Simulation summary

PBEsol ΔSCF on r2SCAN+rVV10 geometries predicts that a surface Ga atom (bonded to 3 N, and to N of the adsorbate; level with the adsorbate-free surface's top heavy atom) beside intact adsorbed pyridine on clean GaN(10-10) (coverage 1.01 per nm²) (remark: its lab check passed, but had no case like this; its calibration, in a metal, may not carry over) has a Ga 2p3/2 BE (vs. E_vac of the adsorbate-free surface, one-point calibration to experiment) of 1121.80 eV.